Simulation summary

trigonal AlGeP (P3m1) was studied in HSE06, where its calculated band gap equals 1.27 eV.

tetragonal Ti3Ru2Ga (P4/mmm) was studied in vdW-DF-cx, where its calculated band gap equals 0.00 eV.

tetragonal Ru3Co2Al5 (P4/mmm) was studied in HSE06, where its calculated band gap equals 0.00 eV.

rhombohedral In3GaSe2S2 (R3m) (at 3 GPa) was studied in HSE06+D3(BJ), where its calculated band gap equals 1.61 eV.